Computed values

DFT (LDA) run on CaPb2Te3 (Immm) finished: hole effective mass m_h* harmonically averaged over directions = 0.168 m_e, G_Hill = 26.88 GPa, Hill Young's modulus E_H = 67.94 GPa, isotropic Poisson ratio (VRH) = 0.264, longitudinal sound speed in the polycrystalline material = 3.416 km s⁻¹
DFT (LDA) run on SiO2 (P6322), -2.4% uniaxial strain along [11-20] (remark: doubtful: the cells may differ in a second way, such as a distortion that only some of them made, so their differences needn't come from the stated change) finished: hole effective mass m_h* harmonically averaged over directions = 1.899 m_e
TM run on HfTiNi2Si2 (R3m), -1.5% (0001) biaxial strain finished: hole effective mass m_h* harmonically averaged over directions = 0.889 m_e, strain-induced change in total energy = 8.103 meV/atom, mean biaxial stress (tension positive) = -5.350 GPa
LAK run on NaBiTi2O6 (C2/c) (remark: doubtful) finished: hole effective mass m_h* harmonically averaged over directions = 3.484 m_e
PBEsol+D3 run on Ga4TeSe3 (R3m) finished: hole effective mass m_h* harmonically averaged over directions = 0.289 m_e
TASK run on BaRhO6I (P312), at a pressure of 5 GPa (remark: doubtful) finished: hole effective mass m_h* harmonically averaged over directions = 4.576 m_e
r²SCAN+rVV10 run on C10CdMn2O10 (P-1) finished: hole effective mass m_h* harmonically averaged over directions = 3.250 m_e
mBJ run on CdMnSe2 (Cm), +1.6% (001) biaxial strain (remark: doubtful) finished: hole effective mass m_h* harmonically averaged over directions = 0.657 m_e
DFT (PBEsol) run on CdSbSe2Cl (C2/m) (remark: doubtful) finished: hole effective mass m_h* harmonically averaged over directions = 0.866 m_e
DFT (LDA) run on ScAl3N4 (R3m), -1.5% (11-20) biaxial strain finished: hole effective mass m_h* harmonically averaged over directions = 1.082 m_e
DFT (r2SCAN) run on Te2SeSO8 (Cm) finished: hole effective mass m_h* harmonically averaged over directions = 3.488 m_e
DFT (r2SCAN) run on MgLa2SiO6 (R-3), -3.6% biaxial strain in (0001), no Poisson relaxation (remark: doubtful) finished: hole effective mass m_h* harmonically averaged over directions = 1.420 m_e
DFT (PBEsol) run on H4MnAs3NS6 (R3), +0.75% (0001) biaxial strain finished: hole effective mass m_h* harmonically averaged over directions = 1.283 m_e, maximum local spin moment = 4.175 μB, strain-induced change in total energy = 0.441 meV/atom, mean biaxial stress (tension positive) = 0.558 GPa
hybrid DFT (HSE06) run on RbLiGeF6 (P312) (remark: doubtful) finished: hole effective mass m_h* harmonically averaged over directions = 8.541 m_e
rev-vdW-DF2 run on N (P6_3/mmc), +1% (0001) biaxial strain (remark: doubtful) finished: hole effective mass m_h* harmonically averaged over directions = 3.327 m_e
DFT (r2SCAN) run on orthorhombic-I ZrO2 (Pbca) finished: hole effective mass m_h* harmonically averaged over directions = 1.945 m_e
DFT (PBEsol) run on Cs2UO2Br4 (C2/m) (remark: doubtful) finished: hole effective mass m_h* harmonically averaged over directions = 2.183 m_e
TASK run on BaMg2As2O8 (R-3) finished: hole effective mass m_h* harmonically averaged over directions = 2.146 m_e
rMS-RPBEl run on Ba3As2P (P-62m) finished: hole effective mass m_h* harmonically averaged over directions = 0.836 m_e
BEEF-vdW run on Cs3K3H4F2 (C2) (remark: doubtful) finished: hole effective mass m_h* harmonically averaged over directions = 1.465 m_e
DFT (r2SCAN) run on PbBi2O6 (P-31m) finished: hole effective mass m_h* harmonically averaged over directions = 0.615 m_e, G_Hill = 36.70 GPa, Hill Young's modulus E_H = 96.46 GPa, second-order elastic constant C11 = 183.9 GPa, second-order elastic constant C12 = 101.2 GPa
DFT (r2SCAN) run on CdMg2ZnTe4 (Pmm2) finished: hole effective mass m_h* harmonically averaged over directions = 0.336 m_e
DFT (r2SCAN) run on HgZn4Te5 (R3m), +2% [0001] uniaxial strain, lateral dimensions fixed finished: hole effective mass m_h* harmonically averaged over directions = 0.232 m_e, strain-induced change in total energy = 3.149 meV/atom, uniaxial stress (tension positive) = 1.729 GPa
DFT (LDA) run on post-perovskite CaPtO3, +0.75% shear, axes [100] and [010] (remark: doubtful) finished: hole effective mass m_h* harmonically averaged over directions = 1.942 m_e